Simulation summary

Si-site Ga at the junction of amorphous Ti0.50Si0.50 with Si (sample no. 3, layer 1, site no. 1, local environment: 4 Ti, 3 Si) was studied in PET-MAD (a learned potential, unrelaxed), where its E_seg (bulk → site) equals -0.324 eV.

the antimony dopant replacing silicon at site 1 of atomic plane 5 (coordinated by 4 Si) at the interface between silicon and amorphous Zr0.50Si0.50, sample 2 was studied in r²SCAN (our DFT code, unrelaxed, spin orbit: False), where its E_seg (bulk → site) equals -0.15 eV and its electron barrier height shift equals -0.890 eV.

B for Ge in plane 2 (site 4, with 1 Ti, 3 Ge and 1 Si as neighbours) at a contact of amorphous Ti0.33(Si,Ge)0.67 on Si0.5Ge0.5, sample 4 was studied in r²SCAN (VASP, relaxed), where its E_seg (bulk → site) equals -0.674 eV, its electron barrier height shift equals 0.267 eV and its volume increase due to the dopant equals -11.9 Å³.

Within r²SCAN (VASP, relaxed, datasets: semicore), Ga_Ge in the film at the a-Ti0.50Ge0.50/Ge interface (sample 1, site 7, neighbors: 7 Ti, 1 Ge) is found to have an E_seg (bulk → site) of 0.427 eV, an electron barrier height shift of 0.0174 eV and a volume increase due to the dopant of 2.55 Å³.

Si-site P at the junction of amorphous Zr0.50Si0.50 with Si (sample no. 2, layer 2, site no. 2, local environment: 1 Zr, 4 Si) was studied in PET-MAD (a learned potential, unrelaxed), where its E_seg (bulk → site) equals -0.189 eV.

Within HSE06 with spin–orbit coupling, the antimony dopant replacing silicon at site 1 of atomic plane 4 (coordinated by 4 Si) at the interface between silicon and amorphous Pt0.50Si0.50, sample 1 is found to have an E_seg (bulk → site) of -0.734 eV and an electron barrier height shift of -1.20 eV.

Within r²SCAN (VASP, relaxed), Si-site Al at the junction of amorphous Ti0.62Si0.38 with Si (sample no. 1, layer 2, site no. 3, local environment: 1 Ti, 4 Si) is found to have an E_seg (bulk → site) of -1.07 eV, an electron barrier height shift of 0.239 eV and a volume increase due to the dopant of 3.81 Å³.

Within PET-MAD (a learned potential, unrelaxed), the Sb-on-Ge defect in atomic layer 3 (site 4, next to 3 Ge and 1 Si atoms) of the Si0.5Ge0.5/amorphous Ti0.33(Si,Ge)0.67 junction, sample 3 is found to have an E_seg (bulk → site) of -0.277 eV.

the aluminum dopant replacing silicon at site 2 of plane 1, next to 1 Ti, 2 Ge and 2 Si atoms, at the interface between Si0.5Ge0.5 and amorphous Ti0.50(Si,Ge)0.50 (sample 9) was studied in HSE06 with spin–orbit coupling, where its E_seg (bulk → site) equals -1.04 eV and its electron barrier height shift equals 0.202 eV.

Ga for Ge in the film (site 6, with 3 Ti, 1 Ge and 2 Si as neighbours) at a contact of amorphous Ti0.33(Si,Ge)0.67 on Si0.5Ge0.5, sample 3 was studied in HSE06 with spin–orbit coupling, where its E_seg (bulk → site) equals -0.859 eV and its electron barrier height shift equals 0.0869 eV.

the boron dopant replacing silicon at site 1 of atomic plane 3 (coordinated by 4 Si) at the interface between silicon and amorphous Ti0.33Si0.67, sample 2 was studied in r²SCAN (our DFT code, unrelaxed), where its E_seg (bulk → site) equals -0.5 eV and its electron barrier height shift equals 0.484 eV.

Si-site As at the junction of amorphous Ti0.50Si0.50 with Si (sample no. 14, layer 1, site no. 3, local environment: 4 Ti, 2 Si) was studied in r²SCAN (our DFT code, unrelaxed), where its E_seg (bulk → site) equals -0.807 eV and its electron barrier height shift equals -0.0497 eV.

Within HSE06 with spin–orbit coupling, the tin dopant replacing silicon at site 3 of atomic plane 4 (coordinated by 4 Si) at the interface between silicon and amorphous Ni0.50Si0.50, sample 4 is found to have an E_seg (bulk → site) of 0.0171 eV and an electron barrier height shift of -0.0319 eV.

Sn for Si in plane 1 (site 3, with 3 Ti and 3 Si as neighbours) at a contact of amorphous Ti0.50Si0.50 on Si, sample 23 was studied in r²SCAN (VASP, relaxed), where its E_seg (bulk → site) equals -0.607 eV, its electron barrier height shift equals -0.0159 eV and its volume increase due to the dopant equals 3.10 Å³.

the antimony dopant replacing silicon at site 1 of atomic plane 2 (coordinated by 4 Si) at the interface between silicon and amorphous Ti0.50Si0.50, sample 15 was studied in r²SCAN (VASP, relaxed), where its E_seg (bulk → site) equals -0.318 eV, its electron barrier height shift equals -0.279 eV and its volume increase due to the dopant equals 8.19 Å³.

the amorphous Ti0.50(Si,Ge)0.50 contact to Si0.5Ge0.5 with Si replaced by Se at film site 36 (neighbouring atoms 5 Ti, 2 Ge and 1 Si, wide sample 10) was studied in PET-MAD (a learned potential, unrelaxed), where its E_seg (bulk → site) equals -1.39 eV.